Crystal  Space group  Method  Remark  Mixing energy relative to BP and BAs in the P63mc structure [meV/atom]
B4As3P  P63mc, no. 186  WC  doubtful: it includes the strain energy of another functional's geometry  5.615
B2AsP  Pmc21, no. 26  PBEsol+D3  doubtful: it includes the strain energy of another functional's geometry  6.613